Ta2Nb2As5P3 (space group P1) by HSE06 => E_mix (ref. TaNbAs4 and TaNbP4, both Cm) 21.53 meV per atom
As2 Nb1 P2 Ta1 (space group P1) by rev-vdW-DF2 (remark: doubtful: it includes the strain energy of another functional's geometry) => E_mix (ref. TaNbAs4 and TaNbP4, both Cm) 20.95 meV per atom